Simulation summary

- CuFeSe2 in P-42m: PBE+D3 (remark: D3 may have made this false) formation energy -0.24 eV/atom
- frohbergite (FeTe₂): HSE06+D3 formation energy -0.15 eV/atom [expt.: formation enthalpy -17.2 kcal/mol (298 K)]